DFT results

RPBE ΔSCF on r2SCAN+rVV10 geometries gives a surface Ru atom (bonded to 6 Al and 4 Ru, and to Si of the adsorbate; 0.1 Å above the adsorbate-free surface's top heavy atom; one of 2 alike) beside reacted SiCl2 (split into ClSi (on Al and Ru) and Cl (on Al and Ru)) on RuAl(110) (clean surface) (θ = 1.00 nm⁻²) (remark: its lab check passed, but had no case like this; other products may be lower) a ruthenium 3d5/2 core-electron binding energy shift (ΔCEBE) from the same level in the substrate of 0.14 eV.